Calculated properties

When Ge impurity in HfN (Fm-3m) (rich limits from the elemental reference phases or the onset of spontaneous vacancy formation, neglecting secondary compound phases) is calculated with optB86b-vdW on r²SCAN geometries (remark: the same calculation in r2SCAN missed its lab check), the equilibrium activation energy for diffusion by the Hf vacancy mechanism, relative to its most stable site (Hf-rich limit) is 6.84 eV, the equilibrium activation energy Q for diffusion via N vacancies in the Hf-rich limit, measured from its lowest-energy site is 3.41 eV, the equilibrium activation energy Q for diffusion via Hf vacancies in the N-rich limit, measured from its lowest-energy site is 3.31 eV and the equilibrium activation energy for diffusion by the N vacancy mechanism, relative to its most stable site (N-rich limit) is 6.51 eV.